First-principles data

At the scalar-relativistic Hartree-Fock level, a two-atom system of uncharged S and Te in free space (lowest electronic state found, head-on collision, by centre-of-mass energy) (remark: not checked against measurements) shows a distance of closest approach (at 1 eV) of 1.864 Å, a distance of closest approach (at 3 eV) of 1.780 Å, a distance of closest approach (at 10 eV) of 1.614 Å, a distance of closest approach (at 30 eV) of 1.399 Å, a distance of closest approach (at 100 eV) of 1.101 Å and a distance of closest approach (at 300 eV) of 0.827 Å.